Formula; Symmetry; Case; Method; Average outward displacement of the defect's nearest neighbors [Å]; Largest atomic shift in the host crystal [Å]
Hf3VC2As2; P3m1; neutral V-on-Hf antisite (site 2 of 3), 32-atom cell; DFT-r2SCAN; -0.046; 0.105
TaNb3Mo4 intermetallic; Pmmm; neutral Vac_Nb defect (site 1 of 2), 32-atom supercell; DFT-r2SCAN; -0.043; 0.047
Rb2CoNi2S4; Fmmm; neutral Co vacancy, 36-atom cell; DFT-r2SCAN; 0.192; 0.237
La3Y3ScSe8; R-3m; neutral Y-on-La antisite, 30-atom cell; DFT-r2SCAN; -0.095; 0.099
PtAu intermetallic; P6_3/mmc; neutral Vac_Pt defect, 48-atom supercell; DFT-r2SCAN; -0.042; 0.083
LaNiCu11 intermetallic; P-1; neutral Vac_Cu defect (next to 9 Cu, 2 La and 1 Ni), 26-atom supercell; DFT-r2SCAN; -0.014; 0.116
palladium nickel germanide (PdNi2Ge4); R-3m; neutral Vac_Ge defect (6-fold site), 28-atom supercell; DFT-r2SCAN; 0.063; 0.099
lithium manganese fluoride (Li2MnF5); C2/c; neutral Vac_F defect (next to 3 Li and 1 Mn), 32-atom supercell; DFT-r2SCAN; 0.267; 0.412
Ti6Al7 intermetallic; R-3m; neutral Al_Ti defect (16-fold site), 52-atom supercell; DFT-r2SCAN; 0.023; 0.073
TiHf2SSe5; P3m1; neutral Vac_S defect, 36-atom supercell; r2SCAN+D3(BJ); 0.006; 0.058
ScHfGa6 intermetallic; P4/mmm; neutral Sc_Ga defect (next to 8 Ga and 4 Hf), 32-atom supercell; DFT-r2SCAN; 0.019; 0.157
Hf3Rh2NiGa3 intermetallic; P31m; neutral Ga_Hf defect, 27-atom supercell; DFT-r2SCAN; -0.038; 0.157
InSnI3; R-3; neutral Sn vacancy, 30-atom cell; DFT-r2SCAN; 0.002; 0.634
tantalum niobium nitride (TaNb3N4); Amm2; neutral Vac_Nb defect (site 3 of 3), 24-atom supercell; DFT-r2SCAN; 0.118; 0.152
ZrNi12 intermetallic; I4/mmm; neutral Vac_Ni defect (12-fold site), 26-atom supercell; DFT-r2SCAN; -0.020; 0.100
AuHS; Aem2; neutral Au vacancy, 48-atom cell; r2SCAN+D3(BJ); -0.238; 0.292